{"compound": "CoFe3O6", "space_group": "No. 5", "method": "r²SCAN+U", "theoretical band gap [eV]": 1.55}